DFT results

DFT (PBEsol) predicts that Ge7C (C2/m, #12) has a unit-cell edge length a of 12.55 angstrom, a lattice parameter b of 7.642 angstrom, a cell parameter along the c axis of 9.059 angstrom, a mass per unit volume of 5.442 g/cc, an average nearest-neighbour interatomic distance of 2.180 angstrom and a β (conventional cell) of 133.0 °.
PBE+D3(BJ) predicts that WMoS2Se2 (P-6m2, #187) has a unit-cell edge length a of 3.211 angstrom, a cell parameter along the c axis of 12.46 angstrom, a mass per unit volume of 7.492 g/cc, an average nearest-neighbour interatomic distance of 2.467 angstrom, a shortest S nearest-neighbour distance of 2.420 angstrom and a distance from sulfur to the furthest atom in its first coordination sphere of 2.420 angstrom.